Computed values

Crystal  Space group  System  Theory  Remark  Result  lab value
WAlGe  I4mm  -  r2SCAN  -  density of states N(E) averaged over approximately EF ± 0.4 eV 0.419 states/eV per atom; formation energy referenced to the I4/mmm phases of WGe2 and WAl2 -97.32 meV/atom  -
MgCuP  P6_3/mmc  Ga_Mg, 5.56% Ga-doped  r2SCAN+D3(BJ)  -  density of states N(E) averaged over approximately EF ± 0.4 eV 0.086 states/eV per atom  -
LaCuO3  R-3c  Mo substituting for Cu, 1 in 8  r2SCAN+SOC  -  density of states N(E) averaged over approximately EF ± 0.4 eV 0.243 states/eV per atom  -
Hf4Ti2Al3C3  C2/c  B substituting for C (site 2 of 2), 1 in 6  r2SCAN-L  -  density of states N(E) averaged over approximately EF ± 0.4 eV 0.398 states/eV per atom  -
HfVS4  P-3m1  neutral vanadium on the Hf site, 36-atom simulation cell  LDA  -  density of states N(E) averaged over approximately EF ± 0.4 eV 0.549 states/eV per atom; spin polarisation in the vicinity of the Fermi level 74.85 %; net spin magnetisation per cell 7.233 μB; max. atomic spin moment ms 1.128 μB  -
Au4In3Sb  Pmm2  Hg_Au (next to 2 Au, 3 In and 4 Sb), 1-in-16 replacement  r2SCAN  -  density of states N(E) averaged over approximately EF ± 0.4 eV 0.318 states/eV per atom  -
Fe12B5Si  Immm  B_Fe^{×} (3-fold site), 36-atom simulation cell  r2SCAN+rVV10  -  density of states N(E) averaged over approximately EF ± 0.4 eV 0.542 states/eV per atom; spin polarisation in the vicinity of the Fermi level -32.15 %; net spin magnetisation per cell 52.02 μB; max. atomic spin moment ms 2.666 μB  -
La4Ag3Cu  P4/mmm  Cd_Ag (8-fold site), 1-in-12 replacement  r2SCAN  -  density of states N(E) averaged over approximately EF ± 0.4 eV 0.964 states/eV per atom  -
La5CoSn  P4/mmm  -  HSE06  -  density of states N(E) averaged over approximately EF ± 0.4 eV 0.891 states/eV per atom  -
HfZrAg  P4/nmm  Au_Ag, 1-in-8 replacement  HSE12  -  density of states N(E) averaged over approximately EF ± 0.4 eV 0.664 states/eV per atom  -
Sr2Mo12PS15  R3  -  LDA  -  density of states N(E) averaged over approximately EF ± 0.4 eV 0.511 states/eV per atom  -
ordered Hf0.5Zr0.5NiGe2  P4mm  Pt_Ni, 1-in-8 replacement  r2SCAN  -  density of states N(E) averaged over approximately EF ± 0.4 eV 0.585 states/eV per atom  -
Ti5Hf2C2N5  P-1  O_N (next to 6 Ti), 1-in-10 replacement  r2SCAN  -  density of states N(E) averaged over approximately EF ± 0.4 eV 0.330 states/eV per atom  -
ordered SnPtS1.5Se2.5  P3m1  -  rVV10  -  density of states N(E) averaged over approximately EF ± 0.4 eV 0.173 states/eV per atom  -
Zr2Ti2Cr3N7  R3m  C substituting for N (site 1 of 7), 4.76% C  PBEsol  -  density of states N(E) averaged over approximately EF ± 0.4 eV 0.445 states/eV per atom; spin polarisation in the vicinity of the Fermi level 16.08 %; net spin magnetisation per cell 19.4 μB; max. atomic spin moment ms 2.171 μB  -
Ti2CGe  R-3m  -  PBEsol  -  density of states N(E) averaged over approximately EF ± 0.4 eV 0.514 states/eV per atom  -
Y9ZrIn6  P-1  two dopants in close proximity  r2SCAN  -  density of states N(E) averaged over approximately EF ± 0.4 eV 0.754 states/eV per atom; defect pairing energy (negative when pairing is favourable) -0.408 eV  -
InGaNAs  Cm  O_i^{×}, 32-atom simulation cell  PBEsol  -  density of states N(E) averaged over approximately EF ± 0.4 eV 0.138 states/eV per atom  -
Sb10Se3  R-3m  -  r2SCAN+rVV10  -  density of states N(E) averaged over approximately EF ± 0.4 eV 0.145 states/eV per atom  -
Fe2Ni7  P-31m  -  r2SCAN  -  density of states N(E) averaged over approximately EF ± 0.4 eV 0.881 states/eV per atom; spin polarisation in the vicinity of the Fermi level -66.94 %; max. atomic spin moment ms 3.001 μB  -
Ti2TaAl9  P-1  Cd substituting for Al (site 3 of 4), 1 in 18  r2SCAN-L  -  density of states N(E) averaged over approximately EF ± 0.4 eV 0.405 states/eV per atom  -
Ru3Ir  P6_3/mmc  Fe_Ru, 1-in-18 replacement  PBEsol  -  density of states N(E) averaged over approximately EF ± 0.4 eV 0.855 states/eV per atom; spin polarisation in the vicinity of the Fermi level 1.61 %; net spin magnetisation per cell 1.302 μB; max. atomic spin moment ms 1.603 μB  -
Y3RhPd2InSn2  Cm  Vac_Pd^{×}, 27-atom simulation cell  HISS  -  density of states N(E) averaged over approximately EF ± 0.4 eV 0.387 states/eV per atom  -
Sr2Cu4GeP3  P-4m2  Vac_Sr^{×}, 40-atom simulation cell  PBEsol  -  density of states N(E) averaged over approximately EF ± 0.4 eV 0.338 states/eV per atom  -
C15 NbCo2  Fd-3m  Lu_Nb, 1-in-8 replacement  v2-sregTM  doubtful: the cells may be in different spin or electronic states, so their differences needn't come from the stated change  density of states N(E) averaged over approximately EF ± 0.4 eV 1.267 states/eV per atom; net spin magnetisation per cell 21.18 μB  -
HfBC  P-6m2  -  mBEEF  -  density of states N(E) averaged over approximately EF ± 0.4 eV 0.316 states/eV per atom  -
fcc iron  -  -  r2SCAN  -  density of states N(E) averaged over approximately EF ± 0.4 eV 0.865 states/eV per atom; spin polarisation in the vicinity of the Fermi level -66.92 %; max. atomic spin moment ms 2.930 μB  ordered moment = 0.7 μB (γ, for Fe, neutron diffraction)
TiMo5IrAg  Pmm2  -  r2SCAN+SOC  -  density of states N(E) averaged over approximately EF ± 0.4 eV 0.927 states/eV per atom  -
Ti2Ir3Rh3  P-6m2  Vac_Rh^{×}, 24-atom simulation cell  HSE06  -  density of states N(E) averaged over approximately EF ± 0.4 eV 0.554 states/eV per atom  -
Nb2Co5Ir  I4/mmm  -  r2SCAN  -  density of states N(E) averaged over approximately EF ± 0.4 eV 0.790 states/eV per atom; formation energy referenced to the Pm-3m phases of NbIr3 and NbCo3 12.95 meV/atom  -
Ti2NbCN2  I4/mmm  Vac_Ti^{×}, 30-atom simulation cell  r2SCAN+rVV10  -  density of states N(E) averaged over approximately EF ± 0.4 eV 0.302 states/eV per atom  -
Sr2Mg5Ag5  Pmmm  -  WC  -  density of states N(E) averaged over approximately EF ± 0.4 eV 0.498 states/eV per atom  -